DFT results

1. chalcopyrite magnesium silicon phosphide(110): r2SCAN ionization potential 5.65 eV
2. Sc₄Hf₃O₁₂(111) (P1̄): r2SCAN ionization potential 6.76 eV
3. ZnMoO₂(101) (C2/m): r2SCAN ionization potential 3.93 eV
4. Gd₃CuO₆(21̄1) (P1̄): r2SCAN+U ionization potential 5.88 eV
5. BeGeAs2 (I-42d), (110) surface: r2SCAN+rVV10 ionization potential 5.26 eV
6. Y₃Ga₅O₁₂ (yttrium gallium garnet) (Ia3̄d), (110) surface: r2SCAN ionization potential 5.93 eV
7. wurtzite-derived magnesium germanium nitride(100): r2SCAN ionization potential 4.97 eV
8. Ga2GeO5 (P21/c), (110) surface: r2SCAN+rVV10 ionization potential 7.93 eV
9. TlSbF₆ (thallium hexafluoroantimonate) (R3̄m), (112̄0) surface: r2SCAN+rVV10 ionization potential 8.90 eV
10. Cd₃ZnSe₄(102) (I4̄2m): r2SCAN ionization potential 5.94 eV
11. KVO₂(SO₄)·H₂O(102̄) (P2₁/c): r2SCAN ionization potential 7.13 eV
12. Tl2PbZrSe4 (C2/c), (100) surface: r2SCAN ionization potential 4.21 eV
13. BaGe₂O₅ (barium digermanate) (Cmce), (001) surface: r2SCAN ionization potential 5.03 eV
14. SrMo₃O₁₀(100) (P2₁/c): r2SCAN ionization potential 7.75 eV
15. Sm₆RuO₁₂(0001) (R3̄): r2SCAN (remark: 4f levels left out) ionization potential 5.50 eV
16. ZnSnAsP(001) (I2₁2₁2₁): r2SCAN ionization potential 5.36 eV
17. Ag₂CdSnSeS₃(010) (Pc): r2SCAN+rVV10 ionization potential 6.00 eV
18. RbCrV₂O₇(100) (P2/c): r2SCAN+U ionization potential 3.96 eV
19. ullmannite-type IrSbSe (P213), (100) surface: r2SCAN+rVV10 ionization potential 5.13 eV
20. Ca2CdSe3 (Cc), (010) surface: r2SCAN+rVV10 ionization potential 5.78 eV
21. tetragonal lanthanum oxyfluoride(101): r2SCAN ionization potential 5.79 eV
22. Ba₂SrThTe₇(100) (Imm2): r2SCAN+rVV10 ionization potential 4.54 eV
23. SrNb₂O₆ (strontium metaniobate) (Pbcn), (010) surface: r2SCAN ionization potential 7.38 eV
24. ErMoO₄Br(010) (P1̄): r2SCAN (remark: 4f levels left out) ionization potential 6.75 eV